Q: What does DFT-PBEsol give for NiPtFe2 in #47?
A: The N(E) within ~0.2 eV of E_F is 0.633 states/eV per atom, the average band velocity magnitude at E_F is 4.072 10⁵ m/s, the spin polarisation near the Fermi level is -40.42 % and the highest spin magnetic moment among all atomic sites is 2.670 μB.